Formula & Case & Method & Remark & Bader effective charge of the As being attacked [e] & Atoms-in-molecules (AIM) net charge of the leaving arsenic [e] & net Bader charge on the reacting molecule's attacking H [e] & Bader charge q(H) of the transferred atom [e] \\
\hline
non-crystalline As$_{2}$Se$_{3}$ & reaction As-As + H2 → As-H + H-As of one molecule with one As-As bond, at one 2.54 Å bond picked as typical, with the attacked As bonded to 2 Se and 1 As, and the leaving As to 2 Se and 1 As at angles of 86° and 96° to the bond, at the transition state & r2SCAN+rVV10 & a learned potential made the glass & 0.38 & 0.45 & -0.06 & -0.06 \\